{"compound": "Hg1 In1 Lu1", "space_group": "#186", "system": "(10-12) surface", "method": "DFT-PBEsol", "surface energy σ [J/m2]": 1.05}
{"compound": "O6 Sc2 U1", "space_group": "#136", "system": "(110) surface", "method": "DFT (r2SCAN)", "surface energy σ [J/m2]": 1.02}
{"compound": "Al8 Fe4 Sm1", "space_group": "#139", "system": "(100) surface", "method": "DFT (r2SCAN)", "surface energy σ [J/m2]": 1.60}
{"compound": "O4 Pb1 Zr1", "space_group": "#18", "system": "(111) surface", "method": "DFT (r2SCAN)", "surface energy σ [J/m2]": 1.17}
{"compound": "O7 Ta2 Th1", "space_group": "#12", "system": "(20-1) surface", "method": "DFT (r2SCAN)", "surface energy σ [J/m2]": 0.92}
{"compound": "In2 Mg1 Ti1", "space_group": "#123", "system": "(211) surface", "method": "DFT-PBEsol", "surface energy σ [J/m2]": 1.11}
{"compound": "La2 O1 Y2", "space_group": "#123", "system": "(112) surface", "method": "r2SCAN+rVV10", "surface energy σ [J/m2]": 1.16}
{"compound": "YScSe3", "space_group": "Pnma", "system": "(100) surface", "method": "r2SCAN+rVV10", "surface energy σ [J/m2]": 0.90}
{"compound": "half-Heusler MnPtSn", "space_group": "#216", "system": "(111) surface", "method": "DFT (r2SCAN)", "surface energy σ [J/m2]": 1.04}
{"compound": "La4SnBi2", "space_group": "I-42d", "system": "(101) surface", "method": "r2SCAN+rVV10", "surface energy σ [J/m2]": 0.96}
{"compound": "Ga4 Sb2 Sn1 Te1", "space_group": "#121", "system": "(103) surface", "method": "DFT (r2SCAN)", "surface energy σ [J/m2]": 0.59}
{"compound": "MnFe3Si4", "space_group": "R3", "system": "(01-12) surface", "method": "DFT (r2SCAN)", "surface energy σ [J/m2]": 1.91}
{"compound": "Bi2 Ti4 Zn1", "space_group": "#140", "system": "(110) surface", "method": "DFT (r2SCAN)", "surface energy σ [J/m2]": 0.85}
{"compound": "Ti4Mn3Pt", "space_group": "Pmmm", "system": "(010) surface", "method": "DFT (r2SCAN)", "surface energy σ [J/m2]": 1.99}
{"compound": "YAu2Zn3", "space_group": "P6/mmm", "system": "(11-22) surface", "method": "DFT (r2SCAN)", "surface energy σ [J/m2]": 1.29}
{"compound": "Au3 Ca2 Ga2", "space_group": "#63", "system": "(111) surface", "method": "DFT (r2SCAN)", "surface energy σ [J/m2]": 0.90}